DFT results

As6Ga5In3P2 (Cm, #8), Se_As (site 2 of 6), 1 out of 18 by HSE06 (remark: doubtful) => substitution energy 0.57 eV
Ba2Pt3Ga (Pmm2), Ge substituting for Ga, 1 in 4 by PBEsol => substitution energy -0.09 eV
F4Pd (I41md, #109), Ir_Pd, 1 out of 8 by r2SCAN (remark: doubtful: two programs disagree under PBEsol) => substitution energy -1.26 eV
RuO2 (Pa-3), V substituting for Ru, 1 in 8 by PET-OMAD-S (machine-learned potential) => substitution energy -3.40 eV
Cu3NbS3Se (R3m, #160), P_Se, 1 out of 4 by rev-vdW-DF2 (remark: doubtful: it includes the strain energy of another functional's geometry) => substitution energy 1.57 eV
In5Al3As2Sb6 (Pm), Te substituting for As (next to 3 Al and 1 In), 1 in 4 by rVV10 (remark: doubtful: it includes the strain energy of another functional's geometry) => substitution energy 0.19 eV
fcc Co, Be_Co, 1 out of 27 by PBEsol => substitution energy -0.26 eV
L21 Co2GaMn, Sb_Ga, 1 out of 8 by PET-OMat-S (machine-learned potential) => substitution energy 0.55 eV
HfSe10Sn4 (C2/m, #12), Sb_Se (site 4 of 5), 1 out of 20 by HSE06+D3(BJ) => substitution energy 1.85 eV
TeZn, Ir_Zn, 1 out of 16 by MACE-MPA-0 (machine-learned potential) => substitution energy 2.15 eV
Pb7S2Se5 (C2/m, #12), Bi_S, 1 out of 6 by rev-vdW-DF2 => substitution energy 2.56 eV
CuPt2Si2Sr (P-3m1, #164), Pb_Si, 1 out of 8 by HSE06 => substitution energy 1.23 eV
Co3Sn2Ti2 (R3m, #160), Al_Co (site 2 of 3), 1 out of 12 by r2SCAN+rVV10 => substitution energy 0.98 eV
Si2V (P3212, #153), Bi_V, 1 out of 9 by MS-PBEl (remark: doubtful: it includes the strain energy of another functional's geometry) => substitution energy 7.00 eV
C2HfSe2Ti3 (P3m1, #156), N_C (next to 3 Hf and 3 Ti), 1 out of 8 by MACE-MPA-0+D3(BJ) (machine-learned potential) => substitution energy -1.59 eV
CsI6RbSn (F-43m, #216), Ga_Sn, 1 out of 4 by SOGGA => substitution energy 0.73 eV
stannite-type Cu2GeTe4Zn, Co_Cu, 1 out of 8 by r2SCAN+rVV10 (remark: doubtful: it includes the strain energy of another functional's geometry) => substitution energy 0.68 eV
YC3O6H3 (R3m, #160), N_O (2-fold site), 1 out of 12 by SevenNet-0 (machine-learned potential) => substitution energy 3.55 eV
La3NiPd2Sn3 (P31m, #157), Sb_Sn, 1 out of 9 by r2SCAN => substitution energy -0.10 eV
tetragonal WO3 (P4/ncc), Ag substituting for W, 1 in 8 by r2SCAN => substitution energy 14.55 eV
TiB2 (P-3m1), Zr substituting for Ti, 1 in 18 by r2SCAN+rVV10 => substitution energy 0.70 eV
Al3Sc5 (C2/m, #12), Ge_Al (next to 12 Sc), 1 out of 12 by SG4 (remark: doubtful: it includes the strain energy of another functional's geometry) => substitution energy -0.84 eV
N5V2W3 (P-6m2, #187), Nb_V, 1 out of 8 by PBEsol (remark: doubtful: the cell may not be fully relaxed) => substitution energy 0.33 eV
MgSnPAs (I212121), Ca substituting for Mg, 1 in 10 by PBEsol => substitution energy -0.39 eV
Ra2Si (Fm-3m, #225), N_Si, 1 out of 8 by PET-MAD-S 1.6+D3(BJ) (machine-learned potential) => substitution energy 1.28 eV
BeP2 (C2/c, #15), Au_P (site 4 of 5), 1 out of 32 by r2SCAN => substitution energy 1.53 eV
ClSe2 (C2/m, #12), Te_Se (3-fold site), 1 out of 24 by PET-MAD-S 1.6+D3(BJ) (machine-learned potential) => substitution energy -0.35 eV
In2GaSe2S (P3m1), Br substituting for Se (site 2 of 4), 1 in 16 by LDA (remark: doubtful: it includes the strain energy of another functional's geometry) => substitution energy 0.36 eV
C15 Cr2Nb (Fd-3m, #227), Na_Nb, 1 out of 8 by r2SCAN => substitution energy 3.74 eV
AlBaMgPt2 (I-4m2, #119), Fe_Pt, 1 out of 10 by HSE06 (remark: doubtful: it includes the strain energy of another functional's geometry) => substitution energy 2.89 eV
O4SiZn2-V, Cu_Zn (site 2 of 3), 1 out of 8 by AM05 (remark: doubtful: it includes the strain energy of another functional's geometry) => substitution energy 2.47 eV
Ba3O9TaZr2 (P-3m1, #164), Hf_Zr, 1 out of 4 by vdW-DF3-opt2 (remark: doubtful: it includes the strain energy of another functional's geometry) => substitution energy -0.27 eV